Computed values

GGA-PBEsol run on VW2Pd12 in I4/m finished: volume per atom = 14.4 Å^3/atom
r²SCAN run on (11-20) Ce2N2Se surface in P-3m1, 5.8 Å thick film finished: E_vac − E_VBM = 4.30 eV
LDA run on Zr2AuAl3 in R-3m finished: N(E) within ~0.4 eV of EF = 0.726 states/eV per atom
LDA run on Cd2Mg2O7Zn3 in R3m, neutral vacancy on the cadmium sublattice (site 2 of 2), calculated in a cell of 42 atoms finished: M_tot per cell = 1.986 Bohr magnetons, largest local spin magnetic moment μ_spin = 0.459 Bohr magnetons
r²SCAN run on C6Nb3V2W in Pm, neutral vacancy on the vanadium sublattice (site 1 of 2), calculated in a cell of 24 atoms finished: avg. 1NN radial relaxation around the defect (+ outward, − inward) = 0.033 Å, maximum change in position of a host atom = 0.174 Å
r²SCAN run on Pb8S5Se3 in P2/m, neutral vacancy on the sulfur sublattice (site 4 of 4), calculated in a cell of 32 atoms finished: avg. 1NN radial relaxation around the defect (+ outward, − inward) = -0.048 Å, maximum change in position of a host atom = 0.076 Å
AM05 run on N2ScY in I41/amd (remark: doubtful: it includes the strain energy of another functional's geometry) finished: formation enthalpy = -2.02 eV/atom
r2SCAN+rVV10 run on Ag2CdSSe3Sn in Cm, substitutional chromium on the tin site, sublattice concentration 1/4 finished: M_tot per cell = 2 Bohr magnetons, largest local spin magnetic moment μ_spin = 2.296 Bohr magnetons
GGA-PBEsol run on HgTe4Zn3 in Pmm2 finished: K0 = 48 GPa
LDA run on (100) NiSe surface in P42/mnm, 9.6 Å thick film (remark: doubtful: it includes the strain energy of another functional's geometry) finished: surface energy = 0.65 J/m2
LDA run on AlGaS3 in R32, neutral vacancy on the gallium sublattice, calculated in a cell of 40 atoms finished: calculated widest gap in the density of states around EF = 1.261 eV, calculated gap between the highest occupied and lowest unoccupied levels = 0.000 eV
HSE12 run on As2CaIn2O7 in R32, substitutional sulfur on the oxygen site (2-fold site), dopant: S, 3.57% finished: calculated widest gap in the density of states around EF = 3.945 eV, calculated gap between the highest occupied and lowest unoccupied levels = 3.945 eV
PET-OMAD-S (machine-learned potential) run on GaPt2SiY in P4/nmm finished: shear modulus (VRH average) = 28.24 GPa, Hill-averaged Young's modulus = 79.36 GPa, elastic constant C11 = 167.0 GPa, elastic constant C12 = 105.1 GPa, elastic constant C13 = 137.4 GPa, elastic constant C33 = 185.6 GPa
DSH run on Al2AsIn3Sb4 in I-4m2, substitutional phosphorus on the arsenic site, sublattice concentration 1/5 finished: calculated widest gap in the density of states around EF = 0.771 eV, calculated gap between the highest occupied and lowest unoccupied levels = 0.771 eV
r2SCAN+D3(BJ) run on Na2ScSe4Y in P2/m, neutral vacancy on the scandium sublattice, 32-atom supercell, referenced to the pure elements finished: E_form = 8.67 eV
r²SCAN run on Al2Ga2InN5 in Imm2, neutral vacancy on the gallium sublattice, calculated in a cell of 30 atoms finished: calculated gap between the highest occupied and lowest unoccupied levels = 0.553 eV